Computed values

formula & symmetry & system & method & result \\
\hline
TlCu$_4$S$_3$ (thallium copper sulfide) & P4/mmm & - & PBEsol & average DOS within approximately ±0.2 eV of the Fermi level 0.470 states/eV per atom; Hill shear modulus 17.98 GPa; Hill-averaged Young's modulus 49.03 GPa; stiffness matrix element C11 91.96 GPa; stiffness matrix element C12 32.66 GPa; stiffness matrix element C13 53.70 GPa \\
intermetallic HfPt$_2$In & P4/mmm & - & HSE06 & average DOS within approximately ±0.2 eV of the Fermi level 0.376 states/eV per atom; mean carrier speed at the Fermi energy 6.042 10⁵ m/s \\
RuPt2NiAl4 & Cmmm & - & PBEsol & average DOS within approximately ±0.2 eV of the Fermi level 0.344 states/eV per atom; Hill shear modulus 74.37 GPa; Hill-averaged Young's modulus 198.5 GPa; Poisson's ratio (Voigt–Reuss–Hill average) 0.335; speed of sound (longitudinal, polycrystalline) 5.405 km s⁻¹; polycrystalline shear wave velocity 2.694 km s⁻¹ \\
As2 B3 In1 Sb2 & Amm2 & (001) in-plane biaxial strain of -1.5% & r²SCAN & average DOS within approximately ±0.2 eV of the Fermi level 0.173 states/eV per atom; E$_{strained}$ − E$_{unstrained}$ 3.983 meV atom⁻¹; mean in-plane stress σ$_∥$ (positive = tensile) -2.351 GPa \\
hexagonal MoP & - & (11$\bar{2}$0) in-plane biaxial strain of -2% & HSE06 & average DOS within approximately ±0.2 eV of the Fermi level 0.294 states/eV per atom; mean carrier speed at the Fermi energy 7.750 10⁵ m/s; E$_{strained}$ − E$_{unstrained}$ 19.49 meV atom⁻¹; mean in-plane stress σ$_∥$ (positive = tensile) -11.17 GPa \\
intermetallic MnPd$_2$Pt & P4/mmm & - & PBEsol & average DOS within approximately ±0.2 eV of the Fermi level 1.033 states/eV per atom; mean carrier speed at the Fermi energy 3.208 10⁵ m/s; degree of spin polarisation around E$_F$ 16.42 %; Hill shear modulus 81.54 GPa; Hill-averaged Young's modulus 215.7 GPa; stiffness matrix element C11 269.0 GPa \\
IrPt2Zn & P4/mmm & - & LDA & average DOS within approximately ±0.2 eV of the Fermi level 0.755 states/eV per atom; mean carrier speed at the Fermi energy 4.548 10⁵ m/s \\
Fe$_3$PbGe$_2$ (iron lead germanide) & P$\bar{6}$m2 & at the lattice parameters of Fe$_3$Sn$_2$Pb & r²SCAN & average DOS within approximately ±0.2 eV of the Fermi level 0.609 states/eV per atom; degree of spin polarisation around E$_F$ -22.43 %; highest spin moment of any atom 2.912 Bohr magnetons \\